With rev-vdW-DF2, we obtain for the surface reaction CH<sub>3</sub>CH<sub>2</sub>CH<sub>2</sub>CH<sub>3</sub>_ads → CH<sub>3</sub>CH<sub>2</sub>CH<sub>2</sub>CH<sub>2</sub>_ads + H_ads on CoSi(100), Co/Si termination (remark: the barrier may be too low, as DFT didn't follow the whole path) a C-H distance in the transition state (breaking bond) of 1.73 Å, a magnitude of the transition state's imaginary frequency (rigid slab) of 582 cm-1, a net Bader charge on the adsorbate in the transition state of -0.27 e and a zero-point correction to the forward barrier of -0.11 eV.
With RPBE on r²SCAN+rVV10 geometries, we obtain for a shorted capacitor of tetragonal (P4mm) PbTiO3 (001) between Ru-ended RuAl(001) electrodes (17 cation planes thick, ending in TiO2, CsCl-type RuAl strained to fit the film, abrupt single-domain model) (remark: the same calculation in r2SCAN+rVV10 missed its lab check; the electrode is strained by up to 8.0%; carriers spilled into the film in r2SCAN+rVV10, so barriers and fields reflect a pinned band edge, not the interface; includes any change in the interface's bonding) a change in the electron barrier on polarization switching (pointing away from the electrode minus toward it) of 0.81 eV.
With rev-vdW-DF2//r²SCAN+rVV10, we obtain for adsorbed ZrCl<sub>4</sub> on a bare β-Ga<sub>2</sub>O<sub>3</sub> (010) surface (coverage 0.73 per nm², reacted: split into ZrCl3 (on Ga and O) and Cl (on Ga), 1 Zr-Cl bond opened) (remark: not checked against measurements; the surface is metastable, as it has a lower form; other products may be lower) a reactive adsorption energy from the gas (negative if exothermic) of -3.90 eV.
Calculations on the reaction Si-H* + Hf(NEtMe)4 → Si-Hf(NEtMe)3* + HNEtMe (ligand exchange on a hydrogen-ended surface) on Si(111), with one H on each top Si atom (1.15 nm² slab cell) with rev-vdW-DF2//r²SCAN+rVV10 (remark: not checked against measurements) yield an adsorption energy before reaction (negative if bound) of -0.72 eV, a reaction energy (from the separated reactants to the separated products) of 0.02 eV, a reaction energy (from the separated reactants to the separated products, at the best site found) of -0.32 eV, a reaction energy (from the separated reactants to the adsorbed products, before desorption) of -0.25 eV and a desorption energy of the gaseous product of 0.28 eV.
Calculations on the C self-interstitial in β-SiC (3C, q = 0, S = 1, approx. D<sub>2d</sub>) with PBEsol on HSE06 geometries (remark: such values missed their lab check; not a gapped ground state in this method; not corrected for spin contamination) yield a zero-field splitting D (spin-spin part only) of 1797 MHz and a size of the zero-field splitting E (spin-spin part only) of 0.00 MHz.
With r2SCAN, we obtain for a S dopant on an O site in bixbyite In<sub>2</sub>O<sub>3</sub> (spin state with total moment 0 μB for defect charge +4 and 1 μB for defect charge +3, metastable form of the defect at charge +4) (remark: the same atoms are lower as another defect; one charge is never the lowest (negative U); one vibration describes it poorly; one charge would lose its carrier to a band; the carrier changes its orbital on the way; the host also self-traps holes; from an extrapolated curve; such barriers missed their lab check, and real ones can be far lower) a Marcus capture barrier (hole capture at charge +3) of 1.01 eV.
Calculations on the ligand transfer F* + SiCl4 → Cl* + SiFCl3, which hands Cl to a top Ti atom (originally bonded to 4 O and 2 F) on fluorinated anatase TiO<sub>2</sub>(101) at an F density of 10.3 per nm² (lateral cell area of 1.16 nm²) with ωB97M-V//r²SCAN+rVV10 (remark: not checked against measurements) yield an adsorption energy before reaction (negative if bound) of -0.37 eV, a reaction energy (from the separated reactants to the separated products) of -0.28 eV, a reaction energy (from the separated reactants to the adsorbed products, before desorption) of -0.65 eV and a desorption energy of the gaseous product of 0.37 eV.
With optB88-vdW//rev-vdW-DF2, we obtain for the reaction cyclo[CCHCHCHCH]* → CHCHCHCHC* on Ru(10-15) (remark: the same calculation in rev-vdW-DF2 missed its lab check) an activation barrier from the adsorbed reactant of 0.78 eV.